Calculated properties

At the r2SCAN with HSE06 band edges level, the Zr vacancy in reidite (ZrSiO4) in I4_1/a shows a (+1/0) CTL above the VBM of 1.49 eV, a (+1/0) CTL below the CBM of 4.49 eV, a (0/-3) CTL above the VBM of 1.72 eV, a (0/-3) CTL below the CBM of 4.25 eV, a (-3/-4) CTL above the VBM of 2.30 eV and a (-3/-4) CTL below the CBM of 3.68 eV.

According to HSE06, S on Se's site in marcasite-type FeSe2 in Pnnm has a (+1/0) CTL above the VBM of 0.28 eV and a (+1/0) CTL below the CBM of 1.31 eV.

According to r2SCAN with HSE06 band edges, a W interstitial defect in rhombohedral YOF (remark: further charges may be stable) has a (+6/+4) CTL above the VBM of 1.59 eV, a (+6/+4) CTL below the CBM of 5.05 eV, a (+4/+3) CTL above the VBM of 2.34 eV, a (+4/+3) CTL below the CBM of 4.30 eV, a (+3/+2) CTL above the VBM of 2.61 eV and a (+3/+2) CTL below the CBM of 4.04 eV.

According to HSE06, Be on B's site next to C on As's site in cubic BAs in F-43m has a (0/-1) CTL above the VBM of 0.13 eV and a (0/-1) CTL below the CBM of 1.70 eV.

At the PBE0 level, a Mg–vacancy defect pair (Mg_Al–V_Al) in rhombohedral perovskite LaAlO3 (remark: a level of Mg_Al–v_Al may be missing) shows a (-2/-4) CTL above the VBM of 1.90 eV.

According to r2SCAN with HSE06 band edges, interstitial Ti in monoclinic HfO2 in P21/c has a (+2/+1) CTL above the VBM of 4.01 eV and a (+2/+1) CTL below the CBM of 1.68 eV.

According to HSE06, Li on Zn's site in CuZn2InSe4 in I-42m has a (0/-1) CTL above the VBM of 0.06 eV and a (0/-1) CTL below the CBM of 1.37 eV.

At the HSE06 level, a H interstitial defect in 1T-HfSe2 in P-3m1 shows a (+1/-1) CTL above the VBM of 0.85 eV and a (+1/-1) CTL below the CBM of 0.33 eV.

According to r2SCAN with HSE06 band edges, O on F's site in K2GeF6 in P-3m1 has a (+2/+1) CTL above the VBM of 0.74 eV and a (+2/+1) CTL below the CBM of 8.00 eV.

At the r2SCAN with HSE06 band edges level, W on the As site in Cd3(AsO4)2 in P2_1/c (atomic position 4e: 0.39, 0.09, 0.19) shows a (+1/0) CTL above the VBM of 3.47 eV and a (+1/0) CTL below the CBM of 0.04 eV.

At the r2SCAN+rVV10 with HSE06 band edges level, F on the O site in Hg2GeO4 in Fddd shows a (+1/0) CTL above the VBM of 2.24 eV.

According to HSE06, a H interstitial defect in Cu2InGaTe2Se2 in C2 has a (+1/-1) CTL above the VBM of 0.67 eV and a (+1/-1) CTL below the CBM of 0.31 eV.

According to HSE06, Fe on the Ca site in cubic antiperovskite Ca3GeO in Pm-3m has a (0/-1) CTL above the VBM of 0.29 eV and a (0/-1) CTL below the CBM of 0.19 eV.

According to DD-RSH-CAM, As vacancy in Ge2SiAs3 in C2/m (site 4i at 0.34 0 0.95) has a (+1/0) CTL above the VBM of 0.03 eV, a (+1/0) CTL below the CBM of 1.08 eV, a (0/-1) CTL above the VBM of 0.46 eV, a (0/-1) CTL below the CBM of 0.65 eV, a (-1/-2) CTL above the VBM of 0.93 eV and a (-1/-2) CTL below the CBM of 0.18 eV.

At the r2SCAN with HSE06 band edges level, Cd vacancy in Rb2Cd(SeO3)2 in R-3m (remark: further charges may be stable) shows a (+3/+2) CTL above the VBM of 0.10 eV.

According to HSE06, O on As's site in Ga4SbAs3 in P-43m has a (+1/-1) CTL above the VBM of 0.49 eV and a (+1/-1) CTL below the CBM of 0.37 eV.

According to HSE06, Sn on the In site in BiInSe3 in R3m (remark: further charges may be stable) has a (+1/-1) CTL above the VBM of 0.82 eV and a (+1/-1) CTL below the CBM of 0.40 eV.

According to DD-RSH-CAM, the N vacancy in PtN2 in Pa-3 has a (+1/0) CTL above the VBM of 0.54 eV, a (+1/0) CTL below the CBM of 1.52 eV, a (0/-1) CTL above the VBM of 1.11 eV and a (0/-1) CTL below the CBM of 0.95 eV.

At the DD-RSH-CAM level, La on the Hg site in CuHg2AlTe4 in Pmn2_1 shows a (+1/-1) CTL above the VBM of 1.02 eV and a (+1/-1) CTL below the CBM of 0.30 eV.

At the r2SCAN with HSE06 band edges level, Mg on the Cu site in CuNbO3 in P2_1/c (remark: further charges may be stable) shows a (+1/0) CTL above the VBM of 1.81 eV.

At the r2SCAN with HSE06 band edges level, Ta vacancy in monoclinic LaTaO4 in P21/c (remark: further charges may be stable) shows a (+3/0) CTL above the VBM of 1.38 eV and a (+3/0) CTL below the CBM of 3.64 eV.

At the HSE06 level, interstitial Bi in BiCuPdSe3 in P212121 shows a (+3/+2) CTL above the VBM of 0.38 eV and a (+3/+2) CTL below the CBM of 0.63 eV.

According to r2SCAN with HSE06 band edges, vanadium on the Te site in BaTe4O9 in C2/c (Wyck. 8f, x/a = 0.11, y/b = 0.17, z/c = 0.28) has a (-2/-3) CTL above the VBM of 3.80 eV and a (-2/-3) CTL below the CBM of 0.50 eV.

According to r2SCAN+rVV10 with HSE06 band edges, antisite Ge on the O sublattice in Sr3GeO in Pnma has a (+1/0) CTL above the VBM of 0.36 eV, a (+1/0) CTL below the CBM of 0.37 eV, a (0/-1) CTL above the VBM of 0.53 eV and a (0/-1) CTL below the CBM of 0.20 eV.